Ba3Al2F12 (space group Pnnm), S on F's site, site 4g at 0.04 0.86 0
functional: r2SCAN with HSE06 band edges
remark: further charges may be stable
unpaired electron number in the q = +3 state: 0.00
unpaired electron number in the q = +2 state: 1
unpaired electron number in the q = +1 state: 0.00
unpaired electron number in the q = 0 state: 1
unpaired electron number in the q = -1 state: 0.00

ferroelectric orthorhombic hafnium dioxide, Mg_Hf-F_O
functional: HSE06
remark: the host may rearrange around F_O–Mg_Hf(+2); a lower state of F_O–Mg_Hf(+2) may be missing
M_tot (q = +2): 1 μ_B

Nb2NiP (space group P21/m), (100) surface, ending in NiP over 2 Nb
functional: r2SCAN
surface formation energy: 2.31 J m⁻²

LaMnIrSi2 (103) surface (space group I-4m2), Ir-terminated, with Si beneath
functional: r2SCAN
E_vac − EF: 4.05 eV

Ag2Al2Se3S (space group C2), point defect V_Al
functional: r2SCAN with HSE06 band edges
E_ZPL (electron capture, initial charge -1): 1.28 eV
relaxation energy for electron capture in charge state -1: 1.77 eV
mean phonon energy ħω for electron capture at q = -1: 21 meV
lower bound on the Huang–Rhys factor S for electron capture in charge state -1: 85.2
classical barrier for electron capture by multiphonon emission at a center of charge -1: 0.03 eV

Cu2CdGeSe2S2 (space group C2), point defect F_S, in the growth regime where the defect forms most readily
functional: r2SCAN with HSE06 band edges
energy of defect formation with the Fermi level at the gap centre: 1.17 eV

MgCdZn2Te4 (110) surface (space group I-42m), MgCdTe2-terminated, with Zn2Te2 beneath, from the bulk band edges
functional: r2SCAN+rVV10
EA: 3.68 eV

Ruddlesden-Popper NaYTiO4 (211) surface (space group Pbcm), Na2O-terminated, with 2 O beneath, from the bulk band edges
functional: r2SCAN
EA: 3.30 eV